DFT results

* rutile-structured TiO$_2$ with 2 aluminum substituted for titanium and 1 missing oxygen atom per 8 formula units, most energetically favorable configuration examined, (101) film epitaxially constrained to the IrO$_2$ lattice, symmetry P1, ideal rutile parent-cell axes: LDA (remark: the same calculation in r2SCAN+rVV10 missed its lab check; r2SCAN+rVV10 missed a lab check of how strain shifts anatase's soft mode; undoped rutile TiO2 comes out much too soft) frequency of the soft mode polarized along a 271 cm⁻¹, wavenumber of the soft transverse optical phonon polarised along b 271 cm⁻¹, ω$_{soft}$ (E ∥ c) 124 cm⁻¹, soft-mode fraction of the ionic dielectric tensor component ε$_{ion}$,aa 0.10, b-axis soft-mode contribution normalized to the b-axis ionic dielectric constant 0.12, soft-mode share of the c-axis lattice permittivity 0.14
* interstitial Be atom in amorphous hydrogenated silicon carbonitride, a-SiCN:H, containing 39 at.% H, defect charge 0, ensemble average over cells: PBEsol on r2SCAN geometries (remark: not checked against measurements; the glass is a bond-switching model; a lower path may be missing) activation barrier for moving 10 Å from the ground-state site 3.28 eV
* reaction step from AlH3* and RhCl3* to AlH3Cl* and RhCl2* on the Rh(111) facet: optB88-vdW//rev-vdW-DF2 (remark: the same calculation in rev-vdW-DF2 missed its lab check; the barrier may be far too high, as the path may not begin at the reactant's lowest pose) activation barrier with respect to the separately adsorbed reactants 0.48 eV
* surface reaction CH$_3$CHC(ads) + O(ads) → CH$_2$CHC(ads) + OH(ads) on Co(0001): rev-vdW-DF2 (remark: this method missed its lab check) activation barrier with respect to the separately adsorbed reactants 1.03 eV
* monoclinic HfO2 (P21/c), interstitial Ta, charge +1, atom: Hf with 7 O at 2.05 to 2.32 Å and 1 Ta at 2.57 Å, 2.6 Å from the defect: HSE06 ΔSCF on r2SCAN geometries (remark: such values missed their lab check, which had only other elements; the frozen core may make Hf's shifts 10 to 20% too large; less sure, as charge may have moved towards the hole) Hf 4f core-electron binding energy shift (ΔCEBE) relative to the pristine lattice -1.38 eV
* polar orthorhombic ZrO$_2$ (space group 29) with a cation-site Ti fraction of 6.25%, lattice-matched to the polar phase's (001) plane under -3% biaxial strain, own minimum-energy orientation, cation disorder from a single Zr$_{30}$Ti$_2$O$_{64}$ SQS: GGA-PBEsol (remark: not checked against measurements) energy relative to the polar orthorhombic Pca2_1 film -57.3 meV per formula unit
* Ru(PF3)4 adsorbed on Ru(0001): r2SCAN+rVV10//rev-vdW-DF2 (remark: the same calculation in rev-vdW-DF2 missed its lab check; some starts fell apart, so it may be short-lived) reaction energy to form it from solid ruthenium and gaseous HF, PH$_3$ and H$_2$ -11.10 eV
* unsupported 6-cation-layer ZrO$_2$ (100) slab cleaved from the monoclinic P21/c phase, after adsorption of 1 HF per 28 Å² on each of the two surfaces: r2SCAN+rVV10 (remark: the same calculation in HSE06 missed its lab check; sensitive to the arrangement of H; the k-mesh can miss a band edge) ionisation energy I from bulk E$_v$ (mean of top and bottom faces) 8.23 eV